Computed values

We ran r²SCAN+rVV10 on Er15Ga2Si14 in Immm and found that its ΔH_f is -0.90 eV/atom. We ran r²SCAN+rVV10 on As2 Pb1 Te4 in P2₁/m and found that its ΔH_f is -0.11 eV/atom. When Na2 S4 Se1 in Pnma is calculated with r²SCAN, the net spin moment is 0.00 μB per atom. We ran r²SCAN on the (100) surface of Si27As4 in I-43m and found that its γ_surf is 1.37 J/m2. We ran DD-r²SCANH with spin-orbit coupling on As1 Ge1 O6 Y1 in P312 and found that its difference between the lowest direct and fundamental band gaps (E_dir − E_g) in DD-r2SCANH is 0.27 eV. We ran a photodiode's simulation (drift-diffusion, with G0W0's gap and AMSET on r²SCAN's bands) on Rb2Sn2O3 in R-3m (wavelength: 580, thickness: 600, diameter: 10, bias: 0.5, gap: G0W0, bands: semilocal) and found that its quantum efficiency η at λ = 580 nm is 0.00 % and its product of 3 dB bandwidth and QE is 0.00 GHz. We ran r²SCAN on Li₁₆Cu₅Al₁₁ intermetallic in I4̄3m and found that its volumetric mass density is 2.62 g cm⁻³, its decomposition energy ΔE_d (compound minus competing phases) is 17 meV/atom, its E_coh per atom is 2.83 eV/atom and its electronic density of states at the Fermi level N(E_F) is 0.22 per eV per atom. When Sc₃ZrN₃ (scandium zirconium nitride) in I4̄3m is calculated with r²SCAN, the net spin moment is 0.00 μB per atom. We ran GGA-PBEsol on Pt6InSn in P4/mmm and found that its net spin moment is 0.00 μB per atom. We ran r²SCAN on LiPd₂Ag₂ intermetallic in P6₃/mmc and found that its G is 39 GPa and its elastic modulus is 104 GPa. We ran r²SCAN+rVV10 on Cd5 Li2 Si1 Te8 in I4̄m2 and found that its volumetric mass density is 5.17 g cm⁻³, its decomposition energy ΔE_d (compound minus competing phases) is 53 meV/atom and its E_coh per atom is 2.68 eV/atom. We ran anisotropic Eliashberg theory in r²SCAN on ScZr₂N₃ (scandium zirconium nitride) in Immm and found that its anisotropic Eliashberg T_c (r2SCAN) is 3.4 K. When RhSn intermetallic in P2₁3 is calculated with r²SCAN, the compression modulus is 160 GPa. When Sr₈Au₃Si₁₂ (strontium gold silicide) in Cmm2 is calculated with r²SCAN, with independent particles, the imaginary refractive index k of the film at 365 nm is 2.28 and the optical constant n of the film at a wavelength of 365 nm is 2.85. When (OF2)(CF4) in Cmm2 is calculated with the Bethe-Salpeter equation for an X-ray absorption spectrum (on r²SCAN's bands), the σ_abs at the first O K-edge XAS peak (BSE) is 10.45 Mb. We ran Boltzmann equation in r²SCAN on wurtzite zinc oxide (temperature: 300, grain: 20) and found that its average κ_L at 300 K (BTE, r2SCAN) is 47.88 W/m·K, its lowest directional κ_L at 300 K (r2SCAN, phonon BTE) is 45.36 W/m·K, its κ_ph anisotropy ratio (max/min, 300 K, r2SCAN-BTE) is 1.17, its mean relative phonon linewidth at 300 K (BTE, r2SCAN) is 0.80 %, its coherence fraction κ_C/(κ_P + κ_C) at 300 K from r2SCAN BTE calculations is 0.00 % and its lattice contribution to the thermal conductivity κ_lat (300 K, 20 nm grains, r2SCAN) is 10.8 W/m·K. When ZnO (P63mc) is measured, the thermal conductivity is 0.54 W/(cm K) (wurtzite, approximate value). When Ti₄V₄Fe₁₅Si₉ (titanium vanadium iron silicide) in F4̄3m is calculated with r²SCAN+DMFT at 600 K with a fixed double counting, the paramagnetic-state power factor at 600 K from dynamical mean-field theory is 25.0 μW/(cm K²). We ran r²SCAN, from the Fermi surface on N1 O2 Ti2 in C2/m and found that its mean plasma energy ħω_p is 3.26 eV. When Ca₂AuP (calcium gold phosphide) in P2₁/m is calculated with HSE06, the ΔH_f is -0.99 eV/atom. When MgInAlS₄ (magnesium indium aluminum sulfide) in I4̄ is calculated with r²SCAN, the r2SCAN electronic dielectric constant is 4.52. We ran r²SCAN on C15 ZrV₂ and found that its ΔH_f is 0.06 eV/atom. When Li4MoO5 in C2/c is calculated with r²SCAN+U, the volumetric mass density is 3.35 g cm⁻³ and the decomposition energy ΔE_d (compound minus competing phases) is -77 meV/atom. When the (010) face of S8 Sr1 Ti1 Tl5 V1 in P2₁2₁2 is calculated with r²SCAN+rVV10, the γ_surf is 0.35 J/m2. When Br1 Cl2 Sb1 in Pnma is calculated with HSE06+D3, the ΔH_f is -0.87 eV/atom.